Calculated properties

| compound | case | functional | remark | nearest-neighbour distance from adsorbate Ta to surface Ta [Å] | minimum adsorbate–surface Ta–Al distance [Å] |
|---|---|---|---|---|---|
| atomic tantalum adsorbed on the Al-terminated (110) surface of Al$_{3}$Ta with 2.9 preadsorbed iodine atoms per nm² | surface cell area 1.4 nm² | rev-vdW-DF2 | an adsorbed state may be short-lived | 2.65 | 2.83 |